formula & symmetry & theory & remark & conduction-band effective mass [mₑ] \\
\hline
In3PO7 & R3m & DFT-r2SCAN & - & 0.31 \\
Cd2Zn2S3Se & Cmm2 & r2SCAN+D3(BJ) & - & 0.16 \\
InGaTe2S & Cm & EV93 & - & 0.20 \\
BaSr3SSe3 & Pmmm & r2SCAN+D3(BJ)-ATM & doubtful & 0.40 \\
MgZn3S2Te2 & R3m & vdW-DF-cx & - & 0.14 \\
2H delafossite silver aluminum oxide & - & SCAN & - & 0.51 \\
CaMgVI6 & P312 & rev-vdW-DF2 & doubtful & 2.38 \\
Li3Ag3In2Al4Se12 & I-4 & DFT (LDA) & - & 0.18 \\
CuAgHgSiTe4 & I-4 & TASK & doubtful & 0.07 \\
Ca2AlGeP & P21/m & DFT-r2SCAN & doubtful: the gap is so narrow that the bands may be inverted & 0.28 \\
Li2SrGeSe2S2 & Fmm2 & DFT-r2SCAN & - & 0.42 \\
Pb2Mg2S3Se & Pmm2 & DFT-PBEsol & - & 0.46 \\
MgPb2Ge2S5 & R3m & DFT-r2SCAN & - & 0.29 \\
Mg3TeS2 & Cmc21 & TASK & - & 0.28 \\
CdAl4As4Te & R3m & DFT-HSE06 & - & 0.33 \\
MgBi2Te4 & R-3m & DFT (LDA) & - & 0.10 \\